Calculated properties

crystal; space group; case; method; result
tetragonal Ta₃B₂; P4/mbm, #127; -; SOGGA; energy of formation -0.7 eV/atom
CoAlSi; P21/m; at 3 GPa; DFT-HSE06; density of states within about 0.2 eV of the Fermi level 0.352 states/eV per atom